Simulation summary

Compound, System, Theory, Remark, Result
the aqueous cleavage of the Si-H bond of Si(SiH3)F2-H (a cluster model of silicon) by acid hydrolysis with H3O⁺, "3 further explicit waters, etchant at 1 mol/L, associative path", ωB97M-V/SMD//B3LYP-D4, "this method missed its lab check; the change with temperature is unreliable; probably too high, as the hydronium must stay beside the bond", "Gibbs energy barrier at 80 °C (largest rise from the reactants or any minimum reached first) 113.2 kJ/mol; log10 of the Eyring rate per bond in s⁻¹ (80 °C, 1 mol/L of etchant) -3.9; Gibbs energy barrier at 160 °C (largest rise from the reactants or any minimum reached first) 129.6 kJ/mol; log10 of the Eyring rate per bond in s⁻¹ (160 °C, 1 mol/L of etchant) -2.7"
Ge–Ge bond cleavage by water in the Ge cluster model Ge(GeH3)(OH)2-GeH3 in the aqueous phase, "+6 explicit H2O, pure H2O, direct, no adduct", ωB97M-V/SMD//B3LYP-D4, this method missed its lab check; the change with temperature is unreliable; ωB97M-V's barriers for Ge and SiGe are far above those from measured etch rates, "Gibbs energy barrier at 80 °C (largest rise from the reactants or any minimum reached first) 140.5 kJ/mol; log10 of the Eyring rate per bond in s⁻¹ (80 °C, in pure water) -7.9; Gibbs energy barrier at 160 °C (largest rise from the reactants or any minimum reached first) 156.6 kJ/mol; log10 of the Eyring rate per bond in s⁻¹ (160 °C, in pure water) -5.9"
hydrolysis of the Si–N bond in the silicon nitride cluster model Si(NH2)3-NH2 by water in aqueous solution, "associative route in pure H₂O, 4 explicit waters in addition to the reactants", ωB97M-V/SMD//B3LYP-D4, this method missed its lab check; the change with temperature is unreliable; ωB97M-V's Si-N barriers are far below those from measured etch rates, "Gibbs energy barrier at 80 °C (largest rise from the reactants or any minimum reached first) 85.8 kJ/mol; log10 of the Eyring rate per bond in s⁻¹ (80 °C, in pure water) 0.2; Gibbs energy barrier at 160 °C (largest rise from the reactants or any minimum reached first) 100.6 kJ/mol; log10 of the Eyring rate per bond in s⁻¹ (160 °C, in pure water) 0.8"
wet-etch step in which H2SO4 in water breaks the Al-N bond of the AlN cluster model Al(OH)2(H2O)-NHAl(OH)2(H2O), "route starting with metal binding of the new group, in 1 M pre-associated etchant with 3 extra explicit solvent waters", ωB97M-V/SMD//B3LYP-D4, "this method missed its lab check; the change with temperature is unreliable; the metal has fewer neighbors than in many solids, so may react far more easily than its film; the metal may hold too few waters; ωB97M-V's barriers on metals are below measured ones; forms with a further bridge, which can be much lower, were left out", "Gibbs energy barrier at 80 °C (largest rise from the reactants or any minimum reached first) 76.2 kJ/mol; log10 of the Eyring rate per bond in s⁻¹ (80 °C, 1 mol/L of preassociated etchant) 1.6; Gibbs energy barrier at 160 °C (largest rise from the reactants or any minimum reached first) 76.0 kJ/mol; log10 of the Eyring rate per bond in s⁻¹ (160 °C, 1 mol/L of preassociated etchant) 3.8"
OH⁻ attack on an Al(OH)2(H2O)-NH2 cluster representing AlN with Al–N bond rupture in aqueous medium, "3 additional explicit water molecules, 1 M etchant, hydrolysis", ωB97M-V/SMD//B3LYP-D4, "this method missed its lab check; the change with temperature is unreliable; the metal has fewer neighbors than in many solids, so may react far more easily than its film; the metal may hold too few waters; ωB97M-V's barriers on metals are below measured ones", "Gibbs energy barrier at 80 °C (largest rise from the reactants or any minimum reached first) 2.8 kJ/mol; log10 of the Eyring rate per bond in s⁻¹ (80 °C, 1 mol/L of etchant) 12.4"
Si-N cleavage reaction in silicon nitride wet etching by aqueous OH⁻ (model cluster Si(NH2)2(OH)-NHSiH3), "1 M etchant, 2 more waters treated explicitly, associative channel", ωB97M-V/SMD//B3LYP-D4, this method missed its lab check; the change with temperature is unreliable; ωB97M-V's Si-N barriers are far below those from measured etch rates, "Gibbs energy barrier at 80 °C (largest rise from the reactants or any minimum reached first) 67.3 kJ/mol; log10 of the Eyring rate per bond in s⁻¹ (80 °C, 1 mol/L of etchant) 2.9"
the aqueous cleavage of the Si-N bond of Si(NHSiH3)2(NH2)-NH2 (a cluster model of silicon nitride) by HF with H3PO4, "3 further explicit waters, etchant at 1 mol/L, its parts already together, associative path", ωB97M-V/SMD//B3LYP-D4, this method missed its lab check; the change with temperature is unreliable; ωB97M-V's Si-N barriers are far below those from measured etch rates, "Gibbs energy barrier at 80 °C (largest rise from the reactants or any minimum reached first) 35.9 kJ/mol; log10 of the Eyring rate per bond in s⁻¹ (80 °C, 1 mol/L of preassociated etchant) 7.6; Gibbs energy barrier at 160 °C (largest rise from the reactants or any minimum reached first) 37.3 kJ/mol; log10 of the Eyring rate per bond in s⁻¹ (160 °C, 1 mol/L of preassociated etchant) 8.5"
aqueous-phase Si–H scission by OH⁻ in the SiH(SiH3)F-H cluster model of Si, "1 M etchant, 3 more waters treated explicitly, associative channel", ωB97M-V/SMD//B3LYP-D4, "this method missed its lab check; the change with temperature is unreliable; another path, with a much lower barrier, may be taken instead; rough, as its top isn't a saddle", "Gibbs energy barrier at 80 °C (largest rise from the reactants or any minimum reached first) 41.8 kJ/mol; log10 of the Eyring rate per bond in s⁻¹ (80 °C, 1 mol/L of etchant) 6.7"